When the reaction Me* → CH2* + H* (ligand's decomposition on a metal; following CH4 → Me* + H) on bare Al(111) (1.10 nm² cell) is calculated with r2SCAN+rVV10, the d(C–H) at the TS (bond cleaved) is 1.69 angstrom and the lower bound on ν‡ (imaginary mode, absolute value) is 1297 cm⁻¹.